Computed values

At the r²SCAN shifted to the HSE06 gap level, CuAuAl2Se4 (I-42m) shows a computed offset of the absorption onset above the band gap of 0.03 eV, a direct absorption edge (α = 10 μm⁻¹) of 2.81 eV, a linear absorption coefficient (direct transitions, 589 nm) of 3.4 per μm and an ideal solar cell efficiency η (thickness L = 0.5 μm, direct absorption) of 30.8 %.